First-principles data

Within r2SCAN+rVV10, LaPtNi3Pd in Imma is found to have an average volume per atom of 16 Å3/atom.